With rev-vdW-DF2, we obtain for the band of the O-H stretch of hydrogen-bonded OH bonded to Si (one mode per cell) at the reacting site after the step O-H* + Ir(EtCp)(cod) → O-Ir(cod)* + EtCpH (cod = 1,5-cyclooctadiene) on (101) surface of α-cristobalite SiO2 with 4.9 Q³ silanols/nm² (1.6 nm² cell) (remark: the product may have lower forms) a bond length averaged over the stretching bonds of 0.990 Å.